r2SCAN gives HfV3C4 (Pm-3m, #221) a lowest optical phonon at the zone centre (negative if imaginary) of 171.4 cm⁻¹.
r2SCAN gives TiTaNb2Ge2 (P4mm, #99) a density of states within about 0.4 eV of the Fermi level of 0.462 states/eV per atom.
LDA gives MoIn4 (Im-3m, #229) a computed band gap of 0.00 eV.
GW (G₀W₀@r2SCAN) gives Rb2YSbTe4 (P2/m, #10) a computed band gap of 1.95 eV.
r2SCAN predicts that InAl2As2Sb (Pm, #6) has a volume of 26.6 Å³ per atom.
PET-OMat-S (machine-learned potential) gives MgAgAl4 (C2/m, #12) (remark: without LO-TO splitting) a highest zone-center phonon frequency of 299 cm⁻¹.
r2SCAN+rVV10 gives Ta2NbMoS8 (Pmm2, #25) a density of states within about 0.4 eV of the Fermi level of 0.513 states/eV per atom.
PBEsol gives PdSn2 (I4/mcm, #140) a lowest optical phonon at the zone centre (negative if imaginary) of 65.62 cm⁻¹.
HSE12s+SOC gives NiTe (R-3m, #166) (uniaxial strain ∥ [1-100]: +1%) a density of states within about 0.2 eV of the Fermi level of 0.532 states/eV per atom and a mean Fermi velocity of 6.402 10⁵ m/s.
PBEsol gives NaAu3ZrSe4 (P-43m) (remark: doubtful: the gap is so narrow that the bands may be crossed or inverted) a computed band gap of 0.04 eV.
PBEsol predicts that TiTaPdAl3 (Amm2, #38) has a lowest optical phonon at the zone centre (negative if imaginary) of 100.7 cm⁻¹, an electron-phonon coupling constant λ of 0.335 and an electrons' mean free path at 300 K of 7.550 nm.
PET-OMat-S (machine-learned potential) predicts that In4N2PBi (P3m1) (remark: doubtful: the cell is unstable against strain in DFT) has a bulk modulus of 54 GPa.
HSE06 predicts that SrCaNI (P6_3mc, #186) has a computed smallest direct gap of 3.185 eV.
r2SCAN+D3(BJ) predicts that Pd4S (P-42_1c, #114) (+2% strain along [110], no Poisson relaxation) has a density of states within about 0.2 eV of the Fermi level of 0.504 states/eV per atom, an energy relative to the unstrained cell of 4.028 meV/atom and a uniaxial stress, positive in tension of 4.322 GPa.
PBEsol predicts that MgBeSn2P2As2 (P1, #1) (biaxial ε_∥ = +3%, (001) plane) (remark: without LO-TO splitting) has a highest zone-center phonon frequency of 507 cm⁻¹.
PBEsol gives CaSrGe (F-43m, #216) a hole mass (harmonic mean over directions) of 0.498 m_e, a shear modulus (Hill average) of 19.49 GPa, a Young's modulus (Hill average) of 48.91 GPa, an elastic constant C11 of 73.66 GPa and an elastic constant C12 of 12.99 GPa.
HSE06 gives In3Ga2P3As2 (Imm2, #44) (biaxial ε_∥ = +2%, (001) plane) a longest distance from In to its first shell of neighbours of 2.624 Å and a strain normal to the (001) plane of -1.968 %.
TASK predicts that chalcopyrite ZnSnAs2 (-2.4% strain along [001], no Poisson relaxation) has a computed smallest direct gap of 0.856 eV. Measurements on unstrained ZnSnAs2 (chalcopyrite, I-42d) find a band gap of 0.73 eV (at Γ).
LDA gives Rb2CaMgF6 (Fm-3m, #225) a volume of 14.6 Å³ per atom.
LDA gives CdSiN2 (I-42d, #122) (at 10 gigapascals) (remark: without LO-TO splitting) a highest zone-center phonon frequency of 959 cm⁻¹.
PBEsol gives Al3NAs2 (I-4m2, #119) (at 12 gigapascals) (remark: without LO-TO splitting) a highest zone-center phonon frequency of 608 cm⁻¹.
r2SCAN gives stannite Ag2CdSnS4 a density of 4.857 g/cm³, a mean distance to the nearest neighbour of 2.471 Å, a lattice constant a of 5.738 Å, a lattice constant c of 11.94 Å and a mean distance from Ag to its 4 nearest neighbours of 2.548 Å. Experiment gives Ag2CdSnS4 (orthorhombic, Cmc21) a density of 4.9521 g/cm³ (X-ray density).
PET-OMat-S (machine-learned potential) predicts that WGeSi (Cmmm) has a lowest optical phonon at the zone centre (negative if imaginary) of 125.1 cm⁻¹.
PET-MAD-S 1.6 (machine-learned potential) predicts that PbTi2O5 (Pmmn) has a volume of 13.3 Å³ per atom.